DFT results

crystal	space group	case	method	remark	result
FeLiO6Pb2	#146	-	SevenNet-0 (machine-learned potential)	-	elastic stiffness constant C44 37.76 GPa; Poisson's ratio (Hill) 0.268; longitudinal sound speed in the polycrystalline material 4.117 km s⁻¹; polycrystalline transverse sound velocity 2.318 km s⁻¹; ΘD (elastic) 329.5 K
Rb2NaP	P63/mmc	(10-10) surface, 18.2 Å film	DFT (r2SCAN)	-	⟨dNN⟩ 3.116 angstrom; film thickness measured between the outermost atomic centers 18.24 angstrom; shortest interatomic distance 2.655 angstrom
Ir2La2Pt4Zn	#12	-	DFT (r2SCAN)	-	mass density 14.82 g/cm³; ⟨dNN⟩ 2.674 angstrom; unit cell dimension a 9.750 angstrom; cell length b 5.621 angstrom; c lattice constant 6.171 angstrom; conventional-cell β 92.51 deg
Hf2Mg2Pt3	#160	-	optB88-vdW	-	DOS within ~0.4 eV of EF 0.421 states/eV per atom
Nb3S5	#1	-	hybrid DFT (HSE06)	-	calculated E_gap (HOMO-LUMO) 0.000 eV
Ag2V3S6Te	P-62m	Cu substituting for Ag, 1 in 6	PET-OMAD-S (machine-learned potential)	-	ΔE_sub 0.36 eV
Ge5Si3C2	Imm2	(010) surface, 7.3 Å film	hybrid DFT (HSE06)	doubtful: it includes the strain energy of another functional's geometry	surface energy σ 1.01 J/m^2
CaLa2NSb	#123	neutral vacancy on the N sublattice (VN), 40-atom cell	HSE12	-	DOS within ~0.4 eV of EF 0.487 states/eV per atom
BIn3N4	#186	-	hybrid DFT (HSE06)	-	calculated maximum gap around the Fermi energy 1.172 eV; calculated E_gap (HOMO-LUMO) 1.172 eV
AlCoHf3InZr3	#174	-	DFT-PBEsol	-	mean atomic volume 19.8 A^3/atom
CoMnS2	#115	-	HSE06+D3(BJ)	doubtful: it includes the strain energy of another functional's geometry	ΔEf -0.05 eV atom⁻¹
Cd4HgTe6Zn	#146	substitutional As impurity at the Te site (AsTe) (next to 4 Cd), 1 in 12	hybrid DFT (HSE06)	-	calculated maximum gap around the Fermi energy 1.132 eV; calculated E_gap (HOMO-LUMO) 0.000 eV
BiSbU	#129	substitutional As impurity at the Bi site (AsBi), 1 in 8	DFT-PBEsol	-	ΔE_sub -0.51 eV
Ca2MgO3	#71	(001) surface, 19.5 Å film	DFT (LDA)	-	calculated band gap Eg 2.24 eV
F8Ge2Zr	#12	substitutional O impurity at the F site (OF) (site 3 of 3), 1 in 32	hybrid DFT (HSE06)	doubtful: it includes the strain energy of another functional's geometry	ΔE_sub 2.30 eV
Al2Cs2O9P2	#2	neutral vacancy on the P sublattice (VP), 45-atom cell, from the pure elements	MS0	doubtful: it includes the strain energy of another functional's geometry	E_f 12.00 eV